At the DFT-LDA level, Al2B2AsP3 (Pm) (remark: doubtful: it includes the strain energy of another functional's geometry) shows an E_mix (ref. AlBP2 and AlBAs2, both Pmn21) of -11.37 meV per atom.